Task: estimate the r2SCAN+rVV10 result for MgTi$_{2}$Ir$_{2}$Co$_{2}$Al [P$\bar{4}$m2, tetragonal].
Answer: DOS within ~0.4 eV of E$_{F}$ 0.312 states/eV per atom, degree of spin polarisation around E$_{F}$ 63.19 % and largest local magnetic moment (spin contribution) 1.115 Bohr magnetons

Q: What does PBEsol give for VNi(110) surface [P4/nmm, tetragonal] (10.4 Å slab)?
A: The surface energy σ is 2.6 J m-2.